cubic TiNi7 in Fm-3m, #225 by PBEsol → density of states within about 0.4 eV of the Fermi level 1.340 states/eV per atom, spin polarisation near the Fermi level -22.56 %, largest spin moment on one atom 0.422 μB
Sn4Ge5Si7 in Cm, neutral Ge interstitial, 32-atom cell by PBEsol → density of states within about 0.4 eV of the Fermi level 0.244 states/eV per atom
β-Nb2C in P-31m, Cr substituting for Nb, 1 in 18 by LDA → density of states within about 0.4 eV of the Fermi level 0.502 states/eV per atom
SrFeGa4 in Pmma, Si substituting for Ga (4-fold site), 1 in 16 by r2SCAN → density of states within about 0.4 eV of the Fermi level 0.393 states/eV per atom, spin polarisation near the Fermi level -33.81 %, largest spin moment on one atom 2.000 μB